{"formula": "RuAl4Ni5", "sg": "P3m1", "case": "on the lattice of RuCo4Ni5", "xc": "HSE", "density of states within about 0.2 eV of the Fermi level [states/eV per atom]": 0.324, "spin polarisation near the Fermi level [%]": -5.49, "largest spin moment on one atom [μB]": 1.115}
{"formula": "Mg2InAl2", "sg": "P2/m", "xc": "LDA", "remark": "doubtful", "density of states within about 0.2 eV of the Fermi level [states/eV per atom]": 0.374}
{"formula": "SnSTe", "sg": "P3m1", "xc": "LDA (VWN)", "density of states within about 0.2 eV of the Fermi level [states/eV per atom]": 0.336, "mean Fermi velocity [10⁵ m/s]": 3.748}
{"formula": "In", "sg": "I4/mmm", "case": "under uniaxial strain of +2% in the [001] direction", "xc": "AM05", "density of states within about 0.2 eV of the Fermi level [states/eV per atom]": 0.428, "mean Fermi velocity [10⁵ m/s]": 15.47}
{"formula": "Ga4AlN2As3", "sg": "R3m", "xc": "r²SCAN", "density of states within about 0.2 eV of the Fermi level [states/eV per atom]": 0.063}
{"formula": "Sc6Sn2C", "sg": "P-3m1", "xc": "r²SCAN", "remark": "doubtful: the average over energy may be far from the value at the Fermi level itself, and can even change the other way", "density of states within about 0.2 eV of the Fermi level [states/eV per atom]": 1.201}
{"formula": "EuZnSbF", "sg": "P4/nmm", "case": "sheared by +1.5% between the [001] and [100] axes", "xc": "GGA-PBEsol", "density of states within about 0.2 eV of the Fermi level [states/eV per atom]": 2.172, "spin polarisation near the Fermi level [%]": 98.70, "largest spin moment on one atom [μB]": 6.614, "energy relative to the unstrained cell [meV/atom]": 0.265, "shear stress [GPa]": 0.298}
{"formula": "NbSn2S3Se3", "sg": "R3", "xc": "HSE", "density of states within about 0.2 eV of the Fermi level [states/eV per atom]": 0.177}
{"formula": "In2NP", "sg": "P4/nmm", "case": "at 2 GPa", "xc": "r²SCAN", "density of states within about 0.2 eV of the Fermi level [states/eV per atom]": 0.135}
{"formula": "Sc4AsS4", "sg": "C2/m", "case": "under uniaxial strain of +4.5% in the [100] direction", "xc": "r²SCAN+D3(BJ)-ATM", "density of states within about 0.2 eV of the Fermi level [states/eV per atom]": 0.273, "energy relative to the unstrained cell [meV/atom]": 13.20, "uniaxial stress, positive in tension [GPa]": 4.655}
{"formula": "Ni3Sn4", "sg": "C2/m", "case": "under uniaxial strain of -2.4% in the [100] direction", "xc": "GGA-PBEsol", "remark": "doubtful: the average over energy may be far from the value at the Fermi level itself, and can even change the other way", "density of states within about 0.2 eV of the Fermi level [states/eV per atom]": 0.403}
{"formula": "inverse Heusler Mn2CoSi", "xc": "PBEsol+SOC", "remark": "doubtful", "density of states within about 0.2 eV of the Fermi level [states/eV per atom]": 0.783, "largest spin moment on one atom [μB]": 2.617, "largest orbital moment on one atom, in size [μB]": 0.027}
{"formula": "RbIn2TiCl6", "sg": "R3", "case": "+0.75% (0001) biaxial strain", "xc": "r²SCAN", "density of states within about 0.2 eV of the Fermi level [states/eV per atom]": 0.497, "spin polarisation near the Fermi level [%]": 100, "largest spin moment on one atom [μB]": 0.817}
{"formula": "MnFe2MgN", "sg": "P4/mmm", "case": "+1% (001) biaxial strain", "xc": "LDA+SOC", "density of states within about 0.2 eV of the Fermi level [states/eV per atom]": 0.947, "largest spin moment on one atom [μB]": 1.327, "largest orbital moment on one atom, in size [μB]": 0.036}
{"formula": "SrZnSi", "sg": "P-6m2", "xc": "SCAN+rVV10", "density of states within about 0.2 eV of the Fermi level [states/eV per atom]": 0.342, "mean Fermi velocity [10⁵ m/s]": 4.364}
{"formula": "PdAuAg2Si6", "sg": "P2", "xc": "SCAN", "density of states within about 0.2 eV of the Fermi level [states/eV per atom]": 0.314}
{"formula": "Hf3Sn", "sg": "P63/mmc", "xc": "HSE", "density of states within about 0.2 eV of the Fermi level [states/eV per atom]": 0.643}
{"formula": "Ag5Si", "sg": "P-62m", "xc": "HSE", "density of states within about 0.2 eV of the Fermi level [states/eV per atom]": 0.284}
{"formula": "Sr2HfNbO6", "sg": "P4/mmm", "xc": "r²SCAN", "density of states within about 0.2 eV of the Fermi level [states/eV per atom]": 0.247}
{"formula": "LiPt4PdSb", "sg": "P4/mmm", "xc": "TM", "density of states within about 0.2 eV of the Fermi level [states/eV per atom]": 0.593}
{"formula": "UFeAs2", "sg": "P4/nmm", "xc": "GGA-PBEsol", "density of states within about 0.2 eV of the Fermi level [states/eV per atom]": 1.494, "spin polarisation near the Fermi level [%]": 21.43, "largest spin moment on one atom [μB]": 0.412}
{"formula": "NbRu4Al3", "sg": "Cmmm", "case": "-0.8% biaxial strain in the (100) plane", "xc": "HSE", "density of states within about 0.2 eV of the Fermi level [states/eV per atom]": 0.238, "energy relative to the unstrained cell [meV/atom]": 2.657, "mean in-plane stress, positive in tension [GPa]": -3.983}
{"formula": "NbMo2S3Se3", "sg": "P3m1", "case": "under uniaxial strain of -1% in the [1-100] direction", "xc": "rev-vdW-DF2", "density of states within about 0.2 eV of the Fermi level [states/eV per atom]": 0.315, "energy relative to the unstrained cell [meV/atom]": 1.094, "uniaxial stress, positive in tension [GPa]": -1.687}
{"formula": "Ta3VC4", "sg": "Pm-3m", "xc": "LDA", "density of states within about 0.2 eV of the Fermi level [states/eV per atom]": 0.452}